Simulation summary

- monoclinic ZrO2 (P21/c), Fe on Zr's site, charge -2, spin 2, about C1 symmetry: HSE total iron spin population 3.74 electrons, total oxygen spin population 0.23 electrons, total zirconium spin population 0.02 electrons
- beta-Ga₂O₃, In-Fe pair (In_Ga–Fe_Ga), charge +1, spin 2, on the Ga site with 6 O at a mean 2.00 Å and the Ga site with 6 O at a mean 2.00 Å, about C1 symmetry: DD-PBE0 on HSE06 geometries (remark: the ground state is unsure) total iron spin population 3.67 electrons, total gallium spin population 0.04 electrons, total indium spin population 0.00 electrons, total oxygen spin population 0.29 electrons